DFT results

According to r²SCAN+rVV10, a (100) slab of CuInTe2 (#92) has a surface energy of 0.3 J/m2. According to r2SCAN, Hf6Mn7Cd8 (#2) has a density of 9.93 g/cm³, an energy above competing phases of 78 meV/atom, a cohesive energy of 3.34 eV/atom and a states at Fermi level of 0.54 per eV per atom. According to the study of a defect (r²SCAN+rVV10, against HSE06's band edges, with one trapped carrier's self-interaction removed), Cd on In's site in MgIn2Se4 (I-4) has a defect's formation energy in mid-gap, under the growth that favours it of 0.78 eV. According to r2SCAN, HfNi10ZnGa8 (#87) has a computed band gap of 0.0 eV. At the HSEsol level, Mg27Cd8SnTe36 (#6) shows a computed band gap of 2.4 eV. According to r²SCAN+rVV10, MgAlSbSe (#160) has a net moment of 0.0 μB/atom. According to r2SCAN, the (112) surface of SrRuGe3 (I4mm) has a surface energy of 1.0 J/m2. According to r²SCAN+U, NiZr(BO3)2 (#148) has a computed least direct gap of 4.02 eV and a computed band gap with spin-orbit coupling of 3.99 eV. According to vdW-DF-cx, KNaBaBi3ReO13 (#147) has a volume of 17 Å³/atom. According to r2SCAN, Li3Zn2SbO6 (#12) has an energy of formation of -1.9 eV/atom. At the r2SCAN level, Ba4Pd4H (Pmm2) (no spin) shows an energy of formation of -0.5 eV/atom. According to r2SCAN, NaLaTa2O7 (#74) has a shear modulus of 105 GPa and a Young's modulus of 259 GPa. At the HSE06 level, B4As3P (#31) shows an energy of formation of -0.2 eV/atom. At the r2SCAN level, a (104) slab of CaFe2Si2 (#139) shows a surface energy of 1.4 J/m2. According to r²SCAN+rVV10, Co2GaSb (#4) has an energy of formation of 0.1 eV/atom. According to r2SCAN, hydrogen in an interstitial position in BeGa2SnAs4 (#121) (remark: may include the filling of a band) has a binding energy of one added H atom of -1.68 eV.